1. FeCoNi3Pt3 (C2/m): rVV10 (remark: doubtful: it includes the strain energy of another functional's geometry) ΔE_mix vs. Fm-3m FeCoPt6 and Fm-3m FeCoNi6 -24.42 meV/atom